Simulation summary

## Pb₃Sn (P4/mmm)
r²SCAN+rVV10 results
bulk modulus: 50 GPa